K2AlInTe4 (I-42m)
functional: DFT (PBE)
E_f: -0.77 eV/atom